Q: What does DFT-HSE06 give for the point defect Pt_i in corundum (Al2O3) (charge +1, spin 1/2, about C1 symmetry, nucleus: O with 3 Al at 1.86 to 1.94 Å and 1 Pt at 2.02 Å, 2.02 Å from the atom with the most spin)?
A: The ¹⁷O A_iso is -40.7 MHz, the ¹⁷O anisotropic hfi parameter (A∥ − a)/2 is -16.4 MHz, the ¹⁷O quadrupole coupling constant is -4.36 MHz, the asymmetry parameter η is 0.47, the Voronoi spin population of the atom is 0.088 electrons and the s-projected spin magnetization within the atom's PAW sphere is 0.005 electrons.